Calculated properties

Zn4B6O12Te (space group I-43m), (110) surface, ending in half a plane of B over 2 O; r²SCAN; outward shift δz of outer B atoms with respect to mid-slab: -0.07 Å
YF₃ (space group No. 165), (101̄0) facet, outermost layer F, subsurface YF, F and F; r²SCAN; outward shift δz of outer F atoms with respect to mid-slab: 0.53 Å
perovskite YLaO₃, (100) facet, outermost layer 2 O, subsurface LaO; r²SCAN; outward shift δz of outer O atoms with respect to mid-slab: -0.40 Å
Zr₃N (space group No. 67), (100) facet, outermost layer Zr₃N, subsurface Zr₃N; r²SCAN; outward shift δz of outer Zr atoms with respect to mid-slab: -0.09 Å; outward shift δz of outer N atoms with respect to mid-slab: 0.08 Å
FeB2 (space group Pnma), (010) surface, ending in B over Fe; r²SCAN; outward shift δz of outer B atoms with respect to mid-slab: -0.48 Å
GeO (space group No. 29), (120) facet, outermost layer Ge, subsurface O; r2SCAN+rVV10; outward shift δz of outer Ge atoms with respect to mid-slab: 0.02 Å
FeCaPN (space group No. 129), (001) facet, outermost layer CaN, subsurface P; r²SCAN; outward shift δz of outer Ca atoms with respect to mid-slab: -0.06 Å; outward shift δz of outer N atoms with respect to mid-slab: 0.00 Å
YSi₃ (space group No. 139), (001) facet, outermost layer a half-occupied layer of Y, subsurface Y; r²SCAN; outward shift δz of outer Y atoms with respect to mid-slab: -0.29 Å
MgLaSi₂ (space group No. 141), (101) facet, outermost layer La, subsurface Mg, La and Si; r²SCAN; outward shift δz of outer La atoms with respect to mid-slab: -0.23 Å
B2 BePd, (111) facet, outermost layer a half-occupied layer of Pd, subsurface Be; r²SCAN; outward shift δz of outer Pd atoms with respect to mid-slab: -0.22 Å
cubic GeTe, (311) facet, outermost layer a half-occupied layer of Ge, subsurface Te; r2SCAN+rVV10; outward shift δz of outer Ge atoms with respect to mid-slab: -0.33 Å
MnFe3 (space group P63/mmc), (0001) surface, ending in MnFe3 over MnFe3; r²SCAN; outward shift δz of outer Mn atoms with respect to mid-slab: 0.28 Å; outward shift δz of outer Fe atoms with respect to mid-slab: -0.10 Å
InCuPt₂ (space group No. 123), (001) facet, outermost layer a half-occupied layer of CuIn, subsurface 2 Pt; r²SCAN; outward shift δz of outer Cu atoms with respect to mid-slab: -0.47 Å; outward shift δz of outer In atoms with respect to mid-slab: -0.10 Å
PrNi2P2 (space group I4/mmm), (103) surface, ending in Ni over P; r²SCAN; outward shift δz of outer Ni atoms with respect to mid-slab: -0.34 Å
willemite (Zn₂SiO₄), (112̄0) facet, outermost layer a half-occupied layer of O, subsurface 2 O and Zn₂Si; r²SCAN; outward shift δz of outer O atoms with respect to mid-slab: -0.06 Å
hexagonal PuH₃ (space group No. 194), (101̄1) facet, outermost layer H, subsurface 2 H; r²SCAN; outward shift δz of outer H atoms with respect to mid-slab: -0.23 Å
CrFeO₃ (space group No. 148), (101̄1) facet, outermost layer O, subsurface Fe; r2SCAN+U; outward shift δz of outer O atoms with respect to mid-slab: -0.10 Å
SnO (space group No. 31), (010) facet, outermost layer Sn, subsurface O; r2SCAN+rVV10; outward shift δz of outer Sn atoms with respect to mid-slab: 0.02 Å
Ga₂GeO₅ (space group No. 58), (110) facet, outermost layer 2 O, subsurface a half-occupied layer of Ga₂Ge₂O₂ and O; r²SCAN; outward shift δz of outer O atoms with respect to mid-slab: -0.09 Å
ScSiTe₃ (space group No. 162), (0001) facet, outermost layer 3 Te, subsurface Si; r2SCAN+rVV10; outward shift δz of outer Te atoms with respect to mid-slab: 0.00 Å
Lu₂Si₂O₇ (space group No. 14), (011) facet, outermost layer O, subsurface Lu, O and O; r²SCAN; outward shift δz of outer O atoms with respect to mid-slab: 0.12 Å
NiZr₄P (space group No. 124), (101) facet, outermost layer 2 Zr, subsurface NiP; r²SCAN; outward shift δz of outer Zr atoms with respect to mid-slab: -0.15 Å
rocksalt CdO, (311) facet, outermost layer a half-occupied layer of O, subsurface Cd; r²SCAN; outward shift δz of outer O atoms with respect to mid-slab: -0.14 Å
cubic perovskite BaMoO3 (space group Pm-3m), (110) surface, ending in half a plane of O over BaMoO; r²SCAN; outward shift δz of outer O atoms with respect to mid-slab: -0.17 Å
CsPO2S (space group P-1), (010) surface, ending in S over Cs; r2SCAN+rVV10; outward shift δz of outer S atoms with respect to mid-slab: 0.04 Å
rock-salt ScS (space group Fm-3m), (100) surface, ending in ScS over ScS; r²SCAN; outward shift δz of outer Sc atoms with respect to mid-slab: -0.20 Å; outward shift δz of outer S atoms with respect to mid-slab: 0.16 Å
Zr₇Ba₂O₁₆ (space group No. 148), (112̄3) facet, outermost layer 2 O, subsurface 3 O; r²SCAN; outward shift δz of outer O atoms with respect to mid-slab: -0.07 Å
La₃AsO₃ (space group No. 12), (001) facet, outermost layer O, subsurface La; r²SCAN; outward shift δz of outer O atoms with respect to mid-slab: -0.70 Å
GdMoO4Cl (space group C2/m), (110) surface, ending in Cl over O; r²SCAN; outward shift δz of outer Cl atoms with respect to mid-slab: 0.55 Å
Ni₂LaGe₂ (space group No. 139), (001) facet, outermost layer a half-occupied layer of La, subsurface Ge; r²SCAN; outward shift δz of outer La atoms with respect to mid-slab: -0.35 Å
ordered Mg₀.₂₅Zn₀.₇₅Se (space group No. 121), (102) facet, outermost layer MgZn₃Se₄, subsurface MgZn₃Se₄; r²SCAN; outward shift δz of outer Se atoms with respect to mid-slab: 0.15 Å; outward shift δz of outer Zn atoms with respect to mid-slab: -0.50 Å; outward shift δz of outer Mg atoms with respect to mid-slab: -0.42 Å
NiLa₂BaO₅ (space group No. 71), (011) facet, outermost layer a half-occupied layer of Ba, subsurface O; r2SCAN+U; outward shift δz of outer Ba atoms with respect to mid-slab: -0.42 Å